| compound | space group | case | method | remark | acceptor ionization energy (0/-) [eV] | acceptor level (0/-) below Ec [eV] |
|---|---|---|---|---|---|---|
| Sn(SeO3)2 | P21/c | point defect Al_Sn | HSE | further charges may be stable | 0.61 | 4.34 |